freestanding Hf0.5Zr0.5O2 membrane with (111) faces and 6 cation layers, derived from the polar oIII polymorph (Pca2_1), polar axis c, Hf and Zr in alternate planes, with 1 × (OH⁻ added on the positive face and H⁺ added on the negative face), doped with 1 Sr for Hf and 1 O vacancy per 45 Å² cell, dopants in the outermost cation layer at the polarization's negative face by one-shot HSE06 on r2SCAN+rVV10 orbitals and geometries (remark: not checked against measurements; includes a lasting rearrangement of the host) → solution energy with chemical potentials set by B1 SrO and m-HfO2 -1.408 eV per Sr